Computed values

According to r²SCAN, 0.781 at.% Mn-substituted Si (Fd-3m, impurity density 3.9×10²⁰ cm⁻³) (regularly spaced neutral dopants, constrained to the pristine r2SCAN cell, no SO coupling) (remark: not checked against measurements; the valence band edge is ill-defined) has a computed mean energy of the lowest majority-spin Mn d level in the gap (above the valence band edge) of 0.30 eV, a computed bottom of the lowest majority-spin Mn d level in the gap (above the valence band edge) of 0.16 eV, a computed top of the lowest majority-spin Mn d level in the gap (above the valence band edge) of 0.67 eV, a filling of the lowest majority-spin Mn d level in the gap of 54 % and a share on Mn of the lowest majority-spin Mn d level in the gap of 30 %.